Zn3CdO4 (space group P-43m), temperature: 300, mass of: Cd, mass: 24.3
functional: Boltzmann equation in the hybrid HSE06, with Cd's mass set to 24.3
orientationally averaged κ_ph at T = 300 K from the BTE with HSE06 force constants and an artificial mass for one element: 27.31 W/(m K)
κ_L along the highest-κ_L direction with one element's mass modified (BTE, HSE06, 300 K): 27.31 W/(m K)
lowest directional κ_L at 300 K from the HSE06 phonon Boltzmann transport equation with one element's mass modified: 27.31 W/(m K)
κ_L,max/κ_L,min at 300 K (HSE06 phonon BTE, mass of one element altered): 1.00
isotopically pure κ_lat at 300 K (orientational average, phonon BTE, HSE06, mass substitution on one element): 28.93 W/(m K)
mean frequency-normalised phonon broadening at 300 K from HSE06 Boltzmann transport with one element's atomic mass artificially changed: 1.37 %

Hg4TeS3 (space group R3m)
functional: r²SCAN+rVV10
shear modulus G: 11 GPa
modulus of elasticity: 31 GPa

Ti4BaO9 (space group Pmmn), temperature: 300, mass of: Ba, mass: 10.0
functional: Boltzmann equation in the hybrid HSE06, with Ba's mass set to 10
wave-like tunneling fraction of κ_L at 300 K from the HSE06 Boltzmann transport equation with one element's atomic mass altered: 28.72 %
four-phonon scattering fraction for heat-carrying phonons at 300 K (BTE, HSE06, one element's mass changed): 11.6 %
MFP above which phonons carry half of the heat at 300 K (HSE06 Boltzmann transport, mass of one element altered): 5.3 nm
κ_L along a at 300 K (HSE06 BTE, one element's mass changed): 4.27 W/(m K)
lattice thermal conductivity along the b axis at 300 K from the Boltzmann transport equation in HSE06 with the atomic mass of one element changed: 2.57 W/(m K)
lattice thermal conductivity along the c axis at 300 K (BTE, HSE06) with the atomic mass of one element altered: 2.50 W/(m K)

Zr3Ru4In (space group R-3m)
functional: isotropic Eliashberg theory in r²SCAN
T_c (iso. Eliashberg, r2SCAN, incl. any SOC correction): 0.0 K

WSm6O12 (space group R-3)
functional: DFT-r2SCAN
mass per unit volume: 7.68 g/cm3
energy relative to competing phases: -17 meV atom⁻¹

Ni2AlGe3 (space group P-4m2)
functional: DFT-PBEsol
mass per unit volume: 6.77 g/cm3
energy relative to competing phases: -2 meV atom⁻¹
electronic DOS g(E_F): 0.31 per eV per atom

CuSn4S8 (space group F-43m)
functional: Meep, on r²SCAN
extinction ratio of the wire grid at 248 nm: 46.1 dB
pass-axis transmittance of the wire grid at 248 nm: 38 %

Pb3La5Se (space group P6_3/mcm)
functional: DFT-r2SCAN
magnetic moment per atom: 0.11 μB/atom

PdAs3 (space group Im-3)
functional: DFT-r2SCAN
E_form: -0.21 eV per atom

Mg2GeO4 (space group Fd-3m)
functional: a photodiode's simulation (drift-diffusion, with HSE06's gap and AMSET on r²SCAN's bands)
photodiode 3 dB bandwidth: 23.95 GHz
bandwidth-efficiency product (BEP): 23.95 GHz
photocurrent density at saturation: 2721.4 A/cm²
photodiode quantum efficiency (QE) at 193 nm: 100 %

Th2RhBr2 (space group R-3m)
functional: HSE06+D3
calculated energy gap: 0.00 eV

CaPtO3 (space group Cmcm)
functional: DFT-HSE06
magnetic moment per atom: 0.00 μB/atom

Mg2AsN3 (space group Cmc2_1)
functional: perturbation theory (r²SCAN)
electronic contribution to the dielectric constant as entered in AMSET: 4.4

MnIr2 (space group Cm)
functional: DFT-r2SCAN
magnetic moment per atom: 0.00 μB/atom

Mo2MgLa4O12 (space group P-1)
functional: r²SCAN+U
E_form: -3.15 eV per atom

InTl2(010) slab (space group Cmmm)
functional: DFT-r2SCAN
electron work function: 3.59 eV